{"formula": "InGa2Al3As4BiSb", "sg": "Cm", "xc": "SOGGA", "volume [Å³ per atom]": 25.7}
{"formula": "ordered Rb0.5K0.5LiSe", "sg": "P4mm", "case": "-3% (110) biaxial strain", "xc": "MACE-MPA-0 (machine-learned potential)", "volume [Å³ per atom]": 24.8}